DFT results

* IrO₂ (iridium oxide) [P4₂/mnm, No. 136], Pd dissolved, rich limits from the elemental reference phases or the onset of spontaneous vacancy formation, neglecting secondary compound phases: RPBE on r²SCAN geometries (remark: the same calculation in r2SCAN missed its lab check; this route is in doubt) Q (V_Ir mechanism, equilibrium, Ir-rich, from the most stable site) 6.01 eV, O-rich equilibrium activation enthalpy of diffusion via V_Ir, with its most stable site as the zero of energy 4.18 eV
* IrSi (iridium silicide) [Pnma, No. 62], Rh dissolved, rich limits from the elemental reference phases or the onset of spontaneous vacancy formation, neglecting secondary compound phases: RPBE on r²SCAN geometries (remark: the same calculation in r2SCAN missed its lab check; this route is in doubt) Q (V_Ir mechanism, equilibrium, Ir-rich, from the most stable site) 4.20 eV, Ir-rich equilibrium activation enthalpy of diffusion via V_Si, with its most stable site as the zero of energy 4.06 eV, Si-rich equilibrium activation enthalpy of diffusion via V_Ir, with its most stable site as the zero of energy 2.87 eV, Q (V_Si mechanism, equilibrium, Si-rich, from the most stable site) 8.04 eV